When the SiHI2 adsorbate on the Si termination of Mo3Si(110) with an existing CO adlayer (3.0 CO nm⁻²) (1.35 nm² cell) is calculated with optB88-vdW//rev-vdW-DF2 (remark: the same calculation in rev-vdW-DF2 missed its lab check on clean surfaces), the formation energy w.r.t. HI(g) + SiH4(g) + H2(g) is -3.36 eV.

When atomic H adsorbed on Rh(111) precovered with 2.5 Me-amd per nm² (1.57 nm² cell, Me-amd: N,N'-dimethylacetamidinate) is calculated with RPBE//rev-vdW-DF2 (remark: the same calculation in rev-vdW-DF2 missed its lab check on clean surfaces), the formation energy referenced to gas-phase H2 is -0.34 eV.

We ran DFT-r2SCAN on interstitial C near the interface of amorphous HfO2 on amorphous InGaZn4O7 (0.4 Å into the amorphous HfO2 from interface 2, bonded to 3 O at charge +4, bonded to 2 O + 1 Zn at charge +2, Fermi level at the VBM of amorphous InGaZn4O7, against graphite) (remark: one site in one model; not converged with the cell's size; not checked against measurements) and found that its formation energy of the +3 charge state is -2.54 eV.

We ran rev-vdW-DF2 on CCHCC adsorbed on the Al/Ru-terminated RuAl(110) surface (remark: this method missed its lab check) and found that its formation energy relative to CH4(g) and H2(g) is 5.26 eV.

When CH3CHOH adsorbed on the Ir(111) surface with 1.9 preadsorbed Cp ligands per nm² (1.61 nm² cell) is calculated with optB88-vdW//rev-vdW-DF2 (remark: the same calculation in rev-vdW-DF2 missed its lab check on clean surfaces; the layer has a lower arrangement that the search missed), the formation energy w.r.t. CH4(g) + H2O(g) + H2(g) is 1.22 eV.

We ran DFT-HSE06 on an O vacancy near the o-Hf0.5Zr0.5O2(100)/a-Al2O3 interface (5.8 Å into the orthorhombic Hf0.5Zr0.5O2 from interface 2, at a site bonded to 2 Hf + 1 Zr, Fermi level at the VBM of orthorhombic Hf0.5Zr0.5O2, against O2 molecules) (remark: one site in one model; not checked against measurements) and found that its formation energy of the +2 charge state is -1.37 eV, its formation energy of the +1 charge state is 2.36 eV and its formation energy of the 0 charge state is 6.49 eV.

We ran optB88-vdW//rev-vdW-DF2 on SiCl adsorbed on the Ru/Si-terminated (110) facet of RuSi with CsCl-type structure at an Si precoverage of 14.4 per nm² (0.97 nm² cell) (remark: the same calculation in rev-vdW-DF2 missed its lab check on clean surfaces; the surface itself rearranges; an adsorbed state may be short-lived) and found that its formation energy w.r.t. SiH4(g) + HCl(g) + H2(g) is -1.31 eV and its shift in adsorption energy vs. the clean surface (positive if weaker) is 0.14 eV.

When atomic Si adsorbed on Ni/Si-terminated NiSi(111) precovered with 2.6 Si per nm² (1.16 nm² cell) is calculated with optB88-vdW//rev-vdW-DF2 (remark: the same calculation in rev-vdW-DF2 missed its lab check on clean surfaces), the formation energy relative to SiH4(g) and H2(g) is 0.21 eV and the shift in adsorption energy vs. the clean surface (positive if weaker) is 0.73 eV.

When BHN(C(CH3)(NCH3))(CH3)/Ru(10-11) is calculated with RPBE//rev-vdW-DF2 (remark: the same calculation in rev-vdW-DF2 missed its lab check; some starts fell apart, so it may be short-lived), the formation energy referenced to gas-phase BH3, NH3, CH4 and H2 is 2.57 eV.

We ran HISS on interstitial H near the interface of orthorhombic HfO2(100) on amorphous SiO2 (1.9 Å into the amorphous SiO2 from interface 1, bonded to 1 O at charge +1, bonded to 1 Si at charge -1, Fermi level at the VBM of orthorhombic HfO2, against H2 molecules) (remark: one site in one model; not checked against measurements) and found that its formation energy of the +1 charge state is -4.68 eV.

When a Ga vacancy near the interface of Si3N4 on the polar faces of Al0.25Ga0.75N (5.8 Å into the Al0.25Ga0.75N from interface 1, the metal face, (0001), of Al0.25Ga0.75N against Si3N4, at a site bonded to 4 N, Fermi level at the VBM of Al0.25Ga0.75N, against α-Ga) is calculated with DFT-r2SCAN (remark: one site in one model; not checked against measurements), the formation energy of the 0 charge state is 7.38 eV, the formation energy of the -1 charge state is 8.43 eV, the formation energy of the -2 charge state is 9.97 eV and the formation energy of the -3 charge state is 11.90 eV.

When Mo replacing Si near the interface of amorphous SiO2 on a single MoS2 layer (4.2 Å into the amorphous SiO2 from interface 2, at a site bonded to 4 O, Fermi level at the VBM of monolayer MoS2, against bcc Mo and Si) is calculated with r2SCAN+rVV10 (remark: one site in one model; not checked against measurements), the formation energy of the +1 charge state is 4.28 eV and the formation energy of the 0 charge state is 4.78 eV.

When an In vacancy in the interfacial region of pseudomorphic In0.5Ga0.5As on InP(001) (5.1 Å into the In0.5Ga0.5As from interface 1, at a site bonded to 4 As, Fermi level at the VBM of In0.5Ga0.5As, against tetragonal In) is calculated with DFT-r2SCAN (remark: one site in one model; the defect moves or rebonds away from this site; not checked against measurements), the formation energy of the +3 charge state is 3.48 eV, the formation energy of the +2 charge state is 3.50 eV and the formation energy of the 0 charge state is 3.60 eV.

We ran DFT-HSE06 on Zn_Al defect near the interface between amorphous Al2O3 and the amorphous InGaZn4O7 beneath it (0.9 Å into the amorphous Al2O3 from interface 2, at a site bonded to 5 O, Fermi level at the VBM of amorphous InGaZn4O7, against hcp Zn and fcc Al) (remark: one site in one model; a hybrid's energy for a metal is a doubtful reference; not checked against measurements) and found that its formation energy of the 0 charge state is 5.59 eV.

When interstitial O near the interface of SiO2 on the polar faces of 4H-SiC (2.0 Å into the amorphous SiO2 from interface 2, the C face, (000-1), of 4H-SiC against SiO2, bonded to 1 O + 1 Si at charge 0, bonded to 2 Si at charge -2, Fermi level at the VBM of 4H-SiC, against O2 molecules) is calculated with DFT-HSE06 (remark: one site in one model; its rebonding leaves an atom further out short of a bond; not converged with the cell's size; its depth differs with its charge; not checked against measurements), the formation energy of the -2 charge state is 4.80 eV.

When adsorbed CH3N(CH2)CH3 on Al-terminated NiAl(100) is calculated with RPBE//rev-vdW-DF2 (remark: the same calculation in rev-vdW-DF2 missed its lab check), the formation energy w.r.t. CH4(g) + NH3(g) + H2(g) is 2.68 eV.

When CH3CH2O on N(CH3)2-precovered Mo(110) (4.5 N(CH3)2/nm²) (1.12 nm² cell) is calculated with r2SCAN+rVV10//rev-vdW-DF2 (remark: the same calculation in rev-vdW-DF2 missed its lab check on clean surfaces; the layer rearranges into a higher form than its reference, and a lower one may exist), the formation energy w.r.t. CH4(g) + H2O(g) + H2(g) is 0.47 eV and the shift in adsorption energy vs. the clean surface (positive if weaker) is 0.61 eV.

When Ni(CH2CHCH2)Cp adsorbed on Ni-terminated δ-Ni2Si(100) (axes b < a < c) precovered with 4.8 I per nm² (1.05 nm² cell) is calculated with r2SCAN+rVV10//rev-vdW-DF2 (remark: the same calculation in rev-vdW-DF2 missed its lab check on clean surfaces), the formation energy relative to gaseous Ni(CH2CHCH2)Cp is -0.99 eV.

When CH3CHCH on θ-CuAl2(101), Al/Cu termination is calculated with RPBE//rev-vdW-DF2 (remark: the same calculation in rev-vdW-DF2 missed its lab check), the formation energy relative to CH4(g) and H2(g) is 3.27 eV.

We ran DFT-HSE06 on a single Si vacancy in the near-interface region of SiO2 on (111)-oriented Si (3.8 Å into the Si from interface 2, at a site bonded to 4 Si, Fermi level at the VBM of Si, against Si) (remark: one site in one model; the defect moves or rebonds away from this site; not checked against measurements) and found that its formation energy of the +2 charge state is 3.03 eV.

When O_i point defect near the interface of a-Al2O3 on a-SiO2 (2.0 Å into the amorphous Al2O3 from interface 1, bonded to 1 Al + 1 O at charge +1, bonded to 3 Al at charge -2, Fermi level at the VBM of amorphous Al2O3, against O2 molecules) is calculated with DFT-r2SCAN (remark: one site in one model; not checked against measurements), the formation energy of the +1 charge state is 0.61 eV.

When AlH(CH3) adsorbed on Al/Co-terminated CoAl(110) precovered with 3.3 PF3 per nm² (0.91 nm² cell) is calculated with RPBE//rev-vdW-DF2 (remark: the same calculation in rev-vdW-DF2 missed its lab check on clean surfaces; a bond is so stretched that an adsorbate may be little more than its pieces), the E_form (ref. Al(s), CH4(g)) is -1.02 eV and the shift in adsorption energy vs. the clean surface (positive if weaker) is 0.10 eV.

We ran DFT-HSE06 on gallium vacancy near the heterointerface of pseudomorphic Al0.25Ga0.75N grown on GaN(0001) (1.0 Å into the GaN from interface 1, the Ga face, (0001), of GaN against Al0.25Ga0.75N, at a site bonded to 4 N, Fermi level at the VBM of GaN, against α-Ga) (remark: one site in one model; a broken-symmetry spin state; a hybrid's energy for a metal is a doubtful reference; not checked against measurements) and found that its formation energy of the +1 charge state is 7.14 eV.

We ran r2SCAN+rVV10//rev-vdW-DF2 on CH2CHC adsorbed on Si/Ti-terminated Ti5Si3(0001) (remark: the same calculation in rev-vdW-DF2 missed its lab check; run without spin, with rev-vdW-DF2's change with spin added; the program warned about an electronic state) and found that its formation energy relative to CH4(g) and H2(g) is 2.37 eV.